Computed values

r²SCAN predicts that the (110) surface of rock-salt YN (Fm-3m) (10.3 Å film) has an ionization energy of 2.94 eV.
r²SCAN predicts that the (110) face of cubic RuGe (Pm-3m) (t_film = 8.5 Å) has an electron work function of 4.88 eV.
GGA-PBEsol gives the (010) surface of Ga2GeSiO7 (Cm) (4.1 Å film) a CBM depth below vacuum of 4.61 eV.
PBE+D3(BJ) gives the (010) face of monoclinic In3Ga2As5 (Cm) (t_film = 8.5 Å) a CBM depth below vacuum of 3.89 eV.
MACE-MPA-0 (machine-learned potential) gives rhombohedral CoAuIn4 (R-3m) a polycrystalline shear modulus in the Voigt-Reuss-Hill approximation of 28.02 GPa, a VRH Young's modulus of 74.21 GPa, a single-crystal elastic constant C11 of 110.1 GPa, a single-crystal elastic constant C12 of 52.58 GPa, a single-crystal elastic constant C13 of 50.30 GPa and a single-crystal elastic constant C33 of 107.6 GPa.
rSCAN gives the (10-10) surface of wurtzite GaAs (P63mc) (6.9 Å film) a theoretical E_gap of 1.39 eV. In the lab, GaAs (phase not stated) shows a band gap of 1.43 eV (low-temperature grown).
GGA-PBEsol gives the (11-20) face of rhombohedral CdGePAs (R3m) (t_film = 4.1 Å) an ionization energy of 5.51 eV.
GGA-PBEsol gives a (010) film of Pt2GeSi (about 12 Å thick (on the ordered crystal's own axes), with Pd for the outermost Ge) an electron work function of 4.88 eV.